Computed values

[DFT-LDA] As₂Li₄Sr (#166): hole mass (harmonic mean over directions) = 0.337 m_e
[N12] IrRu₂Ti₃ (#123): theoretical band gap = 0.00 eV
[GFN1-xTB (tight binding)] Si3Ge7 (R3m): volume = 23.6 Å³ per atom
[WC] ordered Cd₀.₇₅Zn₀.₂₅O (#215), -0.5% (110) biaxial strain (remark: without LO-TO splitting): highest zone-center phonon frequency = 515 cm⁻¹
[HSE06+D3(BJ)] Ga₂Te₅ (#12): formation energy = -0.27 eV per atom
[DFT (PBEsol)] wolframite-type ScTaO4 (P2/c), +2% uniaxial strain along [100], other dimensions held (remark: without LO-TO splitting): highest zone-center phonon frequency = 796 cm⁻¹
[optPBE-vdW] AsBrClCuLi₄ (#44): formation energy = -1.06 eV per atom
[DFT (PBEsol)] N₄TaW₃ (#6): bulk modulus = 297 GPa